DFT results

HSE06-D3(BJ)//r2SCAN+rVV10 predicts that the etch step (*Si)2(*SiH)SiF + HF(g) + H2O(g) → (*Si)2SiF2 + *SiH2 + H2O(g) (HF breaking the Si-Si dimer bond, with H2O as the proton's relay; biaxially strained by -2%) on Si(100)-(2×1), with one H on each dimer atom (1.14 nm² cell) (remark: r2SCAN+rVV10 missed its lab check on barriers) has an energy barrier from the adsorbed reactants to the transition state of 1.13 eV, a ΔE_TS vs. isolated reactants of 0.40 eV and an E(TS) − E(adsorbed products) of 1.91 eV.
HSE06-D3(BJ)//r2SCAN+rVV10 with a ωB97M-V cluster correction gives the etch step (*O)2(*S)SiF + HCl(g) → (*O)2SiClF + *SH (HCl breaking the Si-S back bond; S in place of one of the site's O neighbours) on α-cristobalite SiO2(101) slab terminated by 4.9 single Si–OH groups per nm² of surface (cell area 1.63 nm²) (remark: r2SCAN+rVV10 missed its lab check on barriers) an energy barrier from the adsorbed reactants to the transition state of 1.40 eV, a ΔE_TS vs. isolated reactants of 1.10 eV, a reverse barrier height of 0.49 eV and an overall E_a (max. rise from any state to a later state) of 1.40 eV.
r2SCAN+rVV10 predicts that the reaction O-H* + Si(nPr)(OMe)3 → O-Si(nPr)(OMe)2* + MeOH (Si(nPr)(OMe)3 = trimethoxy(propyl)silane) on Cu2O(100) with 5.6 bridging OH per nm² (a model of copper's native oxide) (1.43 nm² cell) (remark: this method missed its lab check on barriers) has an E_a from the adsorbed state of 0.97 eV and a saddle-point energy relative to the isolated reactants of -0.16 eV.
r2SCAN+rVV10 gives the etch step (*Ge)2SiH2 → the surface without it + SiH2(g) (SiH2 leaving; once the site has reacted with 1 H2) on H/Si0.5Ge0.5(100)-(2×1) at a coverage of one H on each dimer atom (Si site with initial bond lengths Si-H 1.49, 1.49 Å and Si-Ge 2.38, 2.38 Å, breaking the 2.38 Å bond, 1.22 nm² cell) (remark: this method missed its lab check on barriers; no saddle was found; one random arrangement of the alloy) an activation energy barrier of 4.42 eV.
optB88-vdW//r2SCAN+rVV10 gives the reaction O-H* + MoCl5 → O-MoCl4* + HCl on TiN(111) capped by 1 ML O in the next-layer N positions, with one in three O bearing H (surface cell area 0.93 nm²) (remark: r2SCAN+rVV10 missed its lab check on barriers; includes a rearrangement of the surface; the saddle may be that of another motion) an E_a from the adsorbed state of 0.96 eV.
r2SCAN+rVV10 gives the reaction SiH4(g) → SiH3* + H* (dissociative adsorption; SiH3 goes to the C atom and H to the Si atom) at two bonded surface atoms (bare Si and bare C) on otherwise H-covered 4H-SiC(11-20) (1.07 nm² supercell) (remark: this method missed its lab check on barriers) an activation barrier from the adsorbed state of 0.15 eV, an energy of the transition state above the separated reactants of -0.24 eV, an activation energy of the reverse reaction of 2.48 eV and an energetic span of the reaction path (largest rise from any state to a later one) of 0.15 eV.
r2SCAN+rVV10 predicts that the reaction C5HF6O2* + H* → Hhfac at a full inhibitor layer of hexafluoroacetylacetone (enol) (bound by Hhfac + NH2* → C5HO2F6* + NH3; 1.7 per nm²) on a-Si3N4 with 4.3 NH2/nm² and 4.3 NH/nm² (surface cell area 1.16 nm²) (remark: this method missed its lab check on layers' densities and losses; its edge-sharing tetrahedra may be unusually reactive; one patch of a glass that a learned potential made; the slab has a lower form) has a kinetic barrier of 3.82 eV, a reaction energy to the adsorbed products of 3.36 eV, a ΔE_r (gaseous product desorbed) of 4.19 eV and a byproduct desorption energy, E_des of 0.83 eV.
rev-vdW-DF2//r2SCAN+rVV10 gives the reaction C4H4N* + H* → pyrrole at a full inhibitor layer of pyrrole (bound by pyrrole + OH* → C4H4N* + H2O; 2.7 per nm²) on amorphous Al2O3 with 7.2 OH per 100 Å² of surface (surface cell area 1.11 nm²) (remark: r2SCAN+rVV10 missed its lab check on layers' densities and losses; one patch of a glass that a learned potential made; the slab has a lower form) a kinetic barrier of 0.57 eV, a reaction energy to the adsorbed products of -0.20 eV, a ΔE_r (gaseous product desorbed) of 0.36 eV and a byproduct desorption energy, E_des of 0.56 eV.
ωB97M-V//r2SCAN+rVV10 gives the reaction O-H* + BuCN → O-(BuCN·H)* (BuCN = pentanenitrile) on amorphous HfO2 with 6.7 OH per 100 Å² of surface (surface cell area 1.19 nm²) (remark: r2SCAN+rVV10 missed its lab check on barriers; one patch of a glass that a learned potential made) an E_a from the adsorbed state of 1.63 eV and a saddle-point energy relative to the isolated reactants of 0.41 eV.
rev-vdW-DF2//r2SCAN+rVV10 predicts that the reaction Br* + H* → HBr(g) (recombinative desorption) at two bonded surface atoms (Ge-Br and Ge-H) on otherwise H-saturated Ge(110) (1.36 nm² supercell) (remark: r2SCAN+rVV10 missed its lab check on barriers) has an activation energy barrier (E_a) of 1.68 eV, a reverse activation barrier measured from the adsorbed final state of 0.07 eV and an energetic span of the reaction path, desorption included (largest rise from any state to a later one) of 1.87 eV.